First-principles data

Q: What does DFT-r2SCAN give for Ra2WO5 [#33] (temperature: 300)?
A: The LTC in the direction of easiest heat flow at 300 K from the phonon Boltzmann equation at the r2SCAN level is 1.96 W/mK, the isotopically pure average lattice thermal conductivity at 300 K (r2SCAN, BTE) is 1.32 W/mK, the proportion of heat-carrying phonon scattering due to four-phonon interactions in an r2SCAN BTE calculation at 300 K is 7 % and the mean free path above which phonons carry half of the heat at 300 K (Boltzmann transport, r²SCAN) is 8.0 nm.

Task: estimate the DFT-r2SCAN result for Pb2Nd2O7 [Fd-3m] (temperature: 300).
Answer: LTC in the direction of easiest heat flow at 300 K from the phonon Boltzmann equation at the r2SCAN level 6.36 W/mK, isotopically pure average lattice thermal conductivity at 300 K (r2SCAN, BTE) 6.39 W/mK, proportion of heat-carrying phonon scattering due to four-phonon interactions in an r2SCAN BTE calculation at 300 K 6 % and mean free path above which phonons carry half of the heat at 300 K (Boltzmann transport, r²SCAN) 75.1 nm

Task: estimate the DFT-r2SCAN result for PrAcO2Te [#63].
Answer: LTC in the direction of easiest heat flow at 300 K from the phonon Boltzmann equation at the r2SCAN level 7.65 W/mK, mean free path above which phonons carry half of the heat at 300 K (Boltzmann transport, r²SCAN) 32.9 nm, isotopically pure average lattice thermal conductivity at 300 K (r2SCAN, BTE) 6.02 W/mK and proportion of heat-carrying phonon scattering due to four-phonon interactions in an r2SCAN BTE calculation at 300 K 10 %

Task: estimate the DFT-r2SCAN result for BaBiO2Cl [#63] (temperature: 300).
Answer: LTC in the direction of easiest heat flow at 300 K from the phonon Boltzmann equation at the r2SCAN level 6.38 W/mK, isotopically pure average lattice thermal conductivity at 300 K (r2SCAN, BTE) 3.67 W/mK, proportion of heat-carrying phonon scattering due to four-phonon interactions in an r2SCAN BTE calculation at 300 K 10 % and mean free path above which phonons carry half of the heat at 300 K (Boltzmann transport, r²SCAN) 20.6 nm

Task: estimate the DFT-r2SCAN result for TbCuS2 [#14].
Answer: LTC in the direction of easiest heat flow at 300 K from the phonon Boltzmann equation at the r2SCAN level 2.32 W/mK, mean free path above which phonons carry half of the heat at 300 K (Boltzmann transport, r²SCAN) 39.5 nm, isotopically pure average lattice thermal conductivity at 300 K (r2SCAN, BTE) 2.06 W/mK and proportion of heat-carrying phonon scattering due to four-phonon interactions in an r2SCAN BTE calculation at 300 K 16 %

Task: estimate the r2SCAN+rVV10 result for cubic K2Sn2O3 (temperature: 300).
Answer: LTC in the direction of easiest heat flow at 300 K from the phonon Boltzmann equation at the r2SCAN level 1.56 W/mK, isotopically pure average lattice thermal conductivity at 300 K (r2SCAN, BTE) 1.56 W/mK, mean phonon Γ/ω (r2SCAN+vdW, 300 K) 3.9 %, off-diagonal share of the phonon thermal conductivity at 300 K (r2SCAN including dispersion interactions) 15 %, proportion of heat-carrying phonon scattering due to four-phonon interactions in an r2SCAN BTE calculation at 300 K 10 % and mean free path above which phonons carry half of the heat at 300 K (Boltzmann transport, r²SCAN) 27.3 nm

Q: What does DFT-r2SCAN give for LaAcAl2O6 [#123] (temperature: 300, grain: 20)?
A: The LTC in the direction of easiest heat flow at 300 K from the phonon Boltzmann equation at the r2SCAN level is 12.70 W/mK, the isotopically pure average lattice thermal conductivity at 300 K (r2SCAN, BTE) is 11.91 W/mK, the proportion of heat-carrying phonon scattering due to four-phonon interactions in an r2SCAN BTE calculation at 300 K is 8 % and the mean free path above which phonons carry half of the heat at 300 K (Boltzmann transport, r²SCAN) is 5.7 nm.

Task: estimate the DFT-r2SCAN result for Cs2LiPS4 [#15] (temperature: 300).
Answer: LTC in the direction of easiest heat flow at 300 K from the phonon Boltzmann equation at the r2SCAN level 0.71 W/mK, isotopically pure average lattice thermal conductivity at 300 K (r2SCAN, BTE) 0.56 W/mK, proportion of heat-carrying phonon scattering due to four-phonon interactions in an r2SCAN BTE calculation at 300 K 18 % and mean free path above which phonons carry half of the heat at 300 K (Boltzmann transport, r²SCAN) 5.4 nm

Task: estimate the DFT-r2SCAN result for Th2N2Se [#164] (temperature: 300).
Answer: LTC in the direction of easiest heat flow at 300 K from the phonon Boltzmann equation at the r2SCAN level 19.05 W/mK, minimum over directions of the lattice thermal conductivity κ_l at 300 K from r2SCAN Boltzmann transport 7.95 W/mK, κ_ph anisotropy ratio (max/min, 300 K, r2SCAN-BTE) 2.40, isotopically pure average lattice thermal conductivity at 300 K (r2SCAN, BTE) 15.66 W/mK, r2SCAN Boltzmann-equation mean phonon linewidth relative to frequency at 300 K 0.7 % and r2SCAN BTE coherent share of κ_lat at 300 K 0.0 %

Task: estimate the DFT-r2SCAN result for zinc blende BeS [#216].
Answer: LTC in the direction of easiest heat flow at 300 K from the phonon Boltzmann equation at the r2SCAN level 150.10 W/mK, mean free path above which phonons carry half of the heat at 300 K (Boltzmann transport, r²SCAN) 154.0 nm, isotopically pure average lattice thermal conductivity at 300 K (r2SCAN, BTE) 162.73 W/mK, proportion of heat-carrying phonon scattering due to four-phonon interactions in an r2SCAN BTE calculation at 300 K 5 %, κ_ph,a (300 K, r2SCAN BTE) 150.10 W/mK and r2SCAN lattice thermal conductivity κ_L in the b direction at 300 K from the phonon Boltzmann equation 150.10 W/mK

Q: What does DFT-r2SCAN give for SrAlO(BO3) [#56] (temperature: 300)?
A: The LTC in the direction of easiest heat flow at 300 K from the phonon Boltzmann equation at the r2SCAN level is 3.49 W/mK, the isotopically pure average lattice thermal conductivity at 300 K (r2SCAN, BTE) is 2.53 W/mK, the proportion of heat-carrying phonon scattering due to four-phonon interactions in an r2SCAN BTE calculation at 300 K is 17 % and the mean free path above which phonons carry half of the heat at 300 K (Boltzmann transport, r²SCAN) is 16.3 nm.

Task: estimate the DFT-r2SCAN result for BeH2 [#122] (temperature: 300).
Answer: LTC in the direction of easiest heat flow at 300 K from the phonon Boltzmann equation at the r2SCAN level 23.41 W/mK, isotopically pure average lattice thermal conductivity at 300 K (r2SCAN, BTE) 22.52 W/mK, proportion of heat-carrying phonon scattering due to four-phonon interactions in an r2SCAN BTE calculation at 300 K 29 %, mean free path above which phonons carry half of the heat at 300 K (Boltzmann transport, r²SCAN) 18.5 nm, κ_ph,a (300 K, r2SCAN BTE) 23.41 W/mK and r2SCAN lattice thermal conductivity κ_L in the b direction at 300 K from the phonon Boltzmann equation 23.41 W/mK

Q: What does DFT-r2SCAN give for CoRh(BO3)2 [#148] (temperature: 300, grain: 20)?
A: The LTC in the direction of easiest heat flow at 300 K from the phonon Boltzmann equation at the r2SCAN level is 64.44 W/mK, the isotopically pure average lattice thermal conductivity at 300 K (r2SCAN, BTE) is 60.21 W/mK, the proportion of heat-carrying phonon scattering due to four-phonon interactions in an r2SCAN BTE calculation at 300 K is 2 % and the mean free path above which phonons carry half of the heat at 300 K (Boltzmann transport, r²SCAN) is 163.2 nm.

Task: estimate the DFT-r2SCAN result for PtAsP [#198] (temperature: 300).
Answer: LTC in the direction of easiest heat flow at 300 K from the phonon Boltzmann equation at the r2SCAN level 45.22 W/mK, isotopically pure average lattice thermal conductivity at 300 K (r2SCAN, BTE) 45.84 W/mK, proportion of heat-carrying phonon scattering due to four-phonon interactions in an r2SCAN BTE calculation at 300 K 3 % and mean free path above which phonons carry half of the heat at 300 K (Boltzmann transport, r²SCAN) 257.8 nm

Q: What does DFT-r2SCAN give for Th2CO2 [#164] (temperature: 300)?
A: The LTC in the direction of easiest heat flow at 300 K from the phonon Boltzmann equation at the r2SCAN level is 6.70 W/mK, the isotopically pure average lattice thermal conductivity at 300 K (r2SCAN, BTE) is 6.67 W/mK, the proportion of heat-carrying phonon scattering due to four-phonon interactions in an r2SCAN BTE calculation at 300 K is 11 % and the mean free path above which phonons carry half of the heat at 300 K (Boltzmann transport, r²SCAN) is 21.2 nm.

Q: What does DFT-r2SCAN give for ZnSc2Se4 spinel (temperature: 300, grain: 50)?
A: The LTC in the direction of easiest heat flow at 300 K from the phonon Boltzmann equation at the r2SCAN level is 6.59 W/mK, the minimum over directions of the lattice thermal conductivity κ_l at 300 K from r2SCAN Boltzmann transport is 6.59 W/mK, the κ_ph anisotropy ratio (max/min, 300 K, r2SCAN-BTE) is 1.00, the isotopically pure average lattice thermal conductivity at 300 K (r2SCAN, BTE) is 6.70 W/mK, the r2SCAN Boltzmann-equation mean phonon linewidth relative to frequency at 300 K is 1.4 % and the r2SCAN BTE coherent share of κ_lat at 300 K is 4 %.

Task: estimate the DFT-r2SCAN result for CeThN2Te [#107] (temperature: 300).
Answer: LTC in the direction of easiest heat flow at 300 K from the phonon Boltzmann equation at the r2SCAN level 11.57 W/mK, lowest directional κ_L at 300 K (r2SCAN) 2.81 W/mK, r2SCAN anisotropy ratio (max/min) of the lattice thermal conductivity κ_L at 300 K 4.1, isotopically pure average lattice thermal conductivity at 300 K (r2SCAN, BTE) 8.79 W/mK, mean fractional phonon linewidth ⟨Γ/ω⟩ at T = 300 K from r²SCAN 1.2 % and r2SCAN BTE coherent share of κ_lat at 300 K 1 %

Q: What does r2SCAN+U give for CdNiF6 [#149] (temperature: 300)?
A: The LTC in the direction of easiest heat flow at 300 K from the phonon Boltzmann equation at the r2SCAN level is 3.66 W/mK, the minimum over directions of the lattice thermal conductivity κ_l at 300 K from r2SCAN Boltzmann transport is 1.88 W/mK, the κ_ph anisotropy ratio (max/min, 300 K, r2SCAN-BTE) is 1.95, the isotopically pure average lattice thermal conductivity at 300 K (r2SCAN, BTE) is 2.48 W/mK, the mean fractional phonon linewidth ⟨Γ/ω⟩ at T = 300 K from r²SCAN is 5.1 % and the mean free path above which phonons carry half of the heat at 300 K (Boltzmann transport, r²SCAN) is 10.3 nm.

Task: estimate the DFT-r2SCAN result for scheelite-type SrZnF4 (temperature: 300).
Answer: LTC in the direction of easiest heat flow at 300 K from the phonon Boltzmann equation at the r2SCAN level 1.97 W/mK, minimum over directions of the lattice thermal conductivity κ_l at 300 K from r2SCAN Boltzmann transport 1.71 W/mK, κ_ph anisotropy ratio (max/min, 300 K, r2SCAN-BTE) 1.15, isotopically pure average lattice thermal conductivity at 300 K (r2SCAN, BTE) 1.89 W/mK, mean fractional phonon linewidth ⟨Γ/ω⟩ at T = 300 K from r²SCAN 5.4 % and proportion of the phonon thermal conductivity due to interband tunnelling at 300 K in r2SCAN 24 %

Q: What does DFT-r2SCAN give for Y2BiIn3O9 [#185] (temperature: 300)?
A: The LTC in the direction of easiest heat flow at 300 K from the phonon Boltzmann equation at the r2SCAN level is 6.68 W/mK, the isotopically pure average lattice thermal conductivity at 300 K (r2SCAN, BTE) is 6.64 W/mK, the proportion of heat-carrying phonon scattering due to four-phonon interactions in an r2SCAN BTE calculation at 300 K is 7 % and the mean free path above which phonons carry half of the heat at 300 K (Boltzmann transport, r²SCAN) is 92.7 nm.

Q: What does DFT-r2SCAN give for KSb(PO4)2 [#148] (temperature: 300)?
A: The LTC in the direction of easiest heat flow at 300 K from the phonon Boltzmann equation at the r2SCAN level is 2.85 W/mK, the isotopically pure average lattice thermal conductivity at 300 K (r2SCAN, BTE) is 2.22 W/mK, the proportion of heat-carrying phonon scattering due to four-phonon interactions in an r2SCAN BTE calculation at 300 K is 25 % and the mean free path above which phonons carry half of the heat at 300 K (Boltzmann transport, r²SCAN) is 10.5 nm.

Task: estimate the DFT-r2SCAN result for CaAlO(BO3) [Ccc2].
Answer: LTC in the direction of easiest heat flow at 300 K from the phonon Boltzmann equation at the r2SCAN level 4.66 W/mK, mean free path above which phonons carry half of the heat at 300 K (Boltzmann transport, r²SCAN) 26.3 nm, isotopically pure average lattice thermal conductivity at 300 K (r2SCAN, BTE) 3.82 W/mK and proportion of heat-carrying phonon scattering due to four-phonon interactions in an r2SCAN BTE calculation at 300 K 13 %

Task: estimate the DFT-r2SCAN result for Li3VO4 [#186] (temperature: 300).
Answer: LTC in the direction of easiest heat flow at 300 K from the phonon Boltzmann equation at the r2SCAN level 20.49 W/mK, minimum over directions of the lattice thermal conductivity κ_l at 300 K from r2SCAN Boltzmann transport 13.67 W/mK, κ_ph anisotropy ratio (max/min, 300 K, r2SCAN-BTE) 1.50, isotopically pure average lattice thermal conductivity at 300 K (r2SCAN, BTE) 16.19 W/mK, r2SCAN Boltzmann-equation mean phonon linewidth relative to frequency at 300 K 1.2 % and r2SCAN BTE coherent share of κ_lat at 300 K 3 %

Task: estimate the DFT-r2SCAN result for ordered NaBeAs0.5P0.5 [#187] (temperature: 300).
Answer: LTC in the direction of easiest heat flow at 300 K from the phonon Boltzmann equation at the r2SCAN level 14.12 W/mK, isotopically pure average lattice thermal conductivity at 300 K (r2SCAN, BTE) 10.13 W/mK, proportion of heat-carrying phonon scattering due to four-phonon interactions in an r2SCAN BTE calculation at 300 K 23 % and mean free path above which phonons carry half of the heat at 300 K (Boltzmann transport, r²SCAN) 18.9 nm